{"formula": "Y3InO", "sg": "Pm-3m", "xc": "MACE-MPA-0 (machine-learned potential)", "bulk modulus B [GPa]": 71}
{"formula": "Sr2IrRhN2", "sg": "Pmmm", "xc": "PBEsol", "bulk modulus B [GPa]": 114}
{"formula": "half-Heusler TiIrSb", "sg": "F-43m", "xc": "PBEsol", "bulk modulus B [GPa]": 173}
{"formula": "tetragonal TaPd2Al", "sg": "P4/mmm, no. 123", "xc": "PET-OMat-S (machine-learned potential)", "bulk modulus B [GPa]": 176}
{"formula": "orthorhombic HfZrCoNi", "sg": "Amm2, no. 38", "xc": "PBEsol", "bulk modulus B [GPa]": 161}
{"formula": "hexagonal Mg3La3Zn2Al", "sg": "P-62m, no. 189", "xc": "PBEsol", "bulk modulus B [GPa]": 48}
{"formula": "orthorhombic Cd3SeSTe", "sg": "C222_1, no. 20", "xc": "LDA", "bulk modulus B [GPa]": 54}
{"formula": "HfThBr8", "sg": "I-4m2", "xc": "PET-MAD-S 1.6 (machine-learned potential)", "bulk modulus B [GPa]": 35}
{"formula": "tetragonal MnSiAl", "sg": "P4_2/mmc, no. 131", "xc": "r²SCAN", "remark": "doubtful", "bulk modulus B [GPa]": 117}
{"formula": "tetragonal Ti4ZrV3Ge4", "sg": "I-42m, no. 121", "xc": "PBEsol", "bulk modulus B [GPa]": 150}
{"formula": "tetragonal MoPt2Co", "sg": "P4/mmm, no. 123", "xc": "HSE06", "bulk modulus B [GPa]": 231}
{"formula": "Ga5BN6", "sg": "P3m1", "xc": "PBEsol", "bulk modulus B [GPa]": 203}
{"formula": "tetragonal Mg3Sc4Al", "sg": "P4/mmm, no. 123", "xc": "PBEsol", "bulk modulus B [GPa]": 57}
{"formula": "rhombohedral LiScSn2O6", "sg": "R3, no. 146", "xc": "rigid-ion Morse (force field)", "bulk modulus B [GPa]": 162}
{"formula": "tetragonal B2PN", "sg": "P-4m2, no. 115", "xc": "HSE06", "bulk modulus B [GPa]": 241}
{"formula": "FeCo3Pt2", "sg": "P2/m", "xc": "PBEsol", "bulk modulus B [GPa]": 235}
{"formula": "rhombohedral Sr2PdAg", "sg": "R3m, no. 160", "xc": "PET-MAD-S 1.6 (machine-learned potential)", "bulk modulus B [GPa]": 32}
{"formula": "Zr2NbTiSi4", "sg": "Pm", "xc": "MACE-MPA-0 (machine-learned potential)", "bulk modulus B [GPa]": 160}
{"formula": "InBAl6N8", "sg": "P3m1", "xc": "PBEsol", "bulk modulus B [GPa]": 197}
{"formula": "TiRu2NiAl2", "sg": "Cmmm", "xc": "PET-OMat-S (machine-learned potential)", "bulk modulus B [GPa]": 192}
{"formula": "orthorhombic Ca2PtP", "sg": "Amm2, no. 38", "xc": "PBEsol", "bulk modulus B [GPa]": 63}
{"formula": "orthorhombic Ti3MoCN3", "sg": "Pmm2, no. 25", "xc": "SevenNet-l3i5 (machine-learned potential)", "bulk modulus B [GPa]": 276}
{"formula": "Nb6Pt3Cu2Ni", "sg": "C2/m", "xc": "PBEsol", "bulk modulus B [GPa]": 222}
{"formula": "LiScPtSn", "sg": "F-43m", "xc": "PET-OMAD-S (machine-learned potential)", "bulk modulus B [GPa]": 108}
{"formula": "hexagonal InAlO3", "sg": "P6_3/mmc, no. 194", "xc": "PBEsol", "bulk modulus B [GPa]": 197}
{"formula": "orthorhombic Ca4NPSe", "sg": "Cmcm, no. 63", "xc": "MACE-MPA-0 (machine-learned potential)", "bulk modulus B [GPa]": 53}
{"formula": "tetragonal VCuAs", "sg": "P4/nmm, no. 129", "xc": "PBEsol", "bulk modulus B [GPa]": 144}
{"formula": "MgZrZn2", "sg": "Amm2", "xc": "PET-OMAD-S (machine-learned potential)", "bulk modulus B [GPa]": 75}
{"formula": "cubic TaNiCo4", "sg": "F-43m, no. 216", "xc": "PBEsol", "bulk modulus B [GPa]": 242}
{"formula": "PbTe3", "sg": "P4/mmm", "xc": "LDA", "bulk modulus B [GPa]": 53}
{"formula": "cubic CaLaAgCu", "sg": "F-43m, no. 216", "xc": "PET-OMat-S (machine-learned potential)", "bulk modulus B [GPa]": 47}
{"formula": "tetragonal NbRu4Zn2Ge", "sg": "P4/mmm, no. 123", "xc": "PET-OMat-S (machine-learned potential)", "bulk modulus B [GPa]": 208}